Simulation summary

Q: What does r²SCAN+U give for Rh2O3(II)-type iron sesquioxide (Pbcn, orthorhombic)?
A: The maximal altermagnetic spin-splitting energy is 0.27 eV, the average AM spin splitting is 0.043 eV and the energy of the lowest non-altermagnetic order relative to the lowest altermagnetic order is 43.0 meV per magnetic atom.

Task: estimate the r²SCAN+U result for VMoF5 (C2/c).
Answer: maximal altermagnetic spin-splitting energy 0.09 eV, average AM spin splitting 0.020 eV and energy of the lowest non-altermagnetic order relative to the lowest altermagnetic order 1.6 meV per magnetic atom

Q: What does r2SCAN give for LiCuFe2TeS3 (P2221, orthorhombic)?
A: The maximal altermagnetic spin-splitting energy is 0.38 eV, the average AM spin splitting is 0.079 eV and the energy of the lowest non-altermagnetic order relative to the lowest altermagnetic order is 63.9 meV per magnetic atom.

Task: estimate the r2SCAN result for NaMnO2 (I41/a).
Answer: maximal altermagnetic spin-splitting energy 0.38 eV, average AM spin splitting 0.126 eV and energy of the lowest non-altermagnetic order relative to the lowest altermagnetic order 0.0 meV per magnetic atom